DFT results

the second transition state in the aqueous cleavage of the Ga-N bond of GaCl2(H2O)-NHGa(OH)2(H2O) (a cluster model of GaN) by HF2⁻, 3 further explicit waters, etchant at 1 mol/L, a path on which the metal first binds the new group; at this point: Ga-F forms and 2 H transfers / B3LYP-D4/C-PCM / Ga(central)–N(leaving) bond length 1.949 Å / magnitude of the imaginary frequency ν‡ 80 cm-1 / Ga-F distance (forming bond) 2.596 Å / angle between the incoming and leaving groups at the reaction center 75 degrees